Simulation summary

harmonic transition-state theory on r2SCAN+rVV10//rev-vdW-DF2 gives the reaction NH3* → NH2* + H* on Ru(0001) precovered with 5.9 NH per nm² (1.02 nm² cell) (remark: the same calculation in rev-vdW-DF2 missed its lab check on clean surfaces' barriers; any barrier to entering the layer is left out) a base-10 logarithm of the reaction probability per incident gas molecule at 300 °C, if not blocked by the layer of -3.2.